Simulation summary

With r²SCANh, we obtain for Be1 Mg15 O48 Sn16 [R3] a magnetic moment per atom of 0.00 Bohr magnetons per atom.

Calculations on La3 Mg4 Si4 [Immm] with r2SCAN yield a maximum atomic magnetic moment μ_max of 0.13 μB, a μ_0M_s of 0.05 T, a magnitude of the spin polarization at the Fermi level of 3 % and a lowest energy among non-FM spin configurations, referenced to FM of 9 meV per magnetic atom.

Calculations on Fe1 Sb2 Ti5(1 0 0) [I4/mcm] with r2SCAN yield a specific surface energy of 1.22 J/m^2.

Calculations on Al1 Ge1 Zr2 [P2_1/m] with r2SCAN yield an atomic volume of 19.2 Å^3/atom.

Calculations on ordered Mg0.5Cd0.5O [R-3m] with HSE06 yield a HSE06 Fermi surface complexity factor for electrons of 1, an effective mass m* of electrons along the axis of smallest mass from the HSE06 hybrid functional of 0.25 m_0, a maximum eigenvalue of the electron effective mass tensor at the HSE06 level of 0.28 m_0, an assured electron complexity factor (HSE06) of 1, an assured conduction-band density of states effective mass at the HSE06 level of 0.26 m_0 and a smallest HSE06 direct gap between the first and second conduction bands near the band edge (up to 5 eV) of 4.64 eV.

With r2SCAN, we obtain for O7 Si2 Sm2 [Fd-3m] a shear elastic modulus of 130 GPa and a modulus of elasticity of 329 GPa.

Calculations on C1 O2 Ti3(0 1 0) [Fddd] with r2SCAN yield a specific surface energy of 1.48 J/m^2.

Calculations on Ni7 Ta3(1 -1 1) [P-1] (spin-paired calculation) with r2SCAN yield a specific surface energy of 2.76 J/m^2.

With r²SCAN+rVV10, we obtain for In3 Si1 Zr5 [P6_3/mcm] a D_calc of 7.17 g/cm^3, a signed distance to the hull of all other phases (positive above) of 24 meV/atom, a cohesive energy of the solid of 5.30 eV/atom and a DOS at EF of 0.58 per eV per atom.

With r²SCAN+rVV10, we obtain for C1 Ho3 Tl1 [Pm-3m] (remark: 4f levels left out) a calculated bandgap energy of 0.00 eV.

With RPBE, we obtain for Al1 Mg8 O32 Sc15 [R-3m] (compare: mixture) a V0 (RPBE) of 12.36 Å^3/atom and a RPBE formation energy of -3.075 eV/atom.

Calculations on Al3 Si1(1 1 1) [Pm-3m] with r2SCAN yield a specific surface energy of 0.71 J/m^2.

Calculations on CaSc2Ti2Rh5 [P4/mmm] with r2SCAN yield a magnetic moment per atom of 0.00 Bohr magnetons per atom.

Calculations on the (01-12) surface of delafossite CuInO2 [R-3m] with r2SCAN yield an ionization potential (IP) of 4.91 eV.

With r²SCAN+rVV10, we obtain for Ba1 Cu1 La1 Se3 [Pnma] an atomic volume of 27.6 Å^3/atom.

With HSE06, we obtain for NdBi2O4Cl [P4/mmm] (remark: 4f levels left out) a calculated direct gap Eg^dir of 2.71 eV and a calculated band-gap energy (incl. SOC) of 2.11 eV.